Calculated properties

crystal  space group  method  electron mass (at 11° from c) [m_e]  electron mass (across that direction) [m_e]
K4P4O8N4H4·4H2O  P2_1/c, No. 14  r2SCAN meta-GGA  0.58  0.56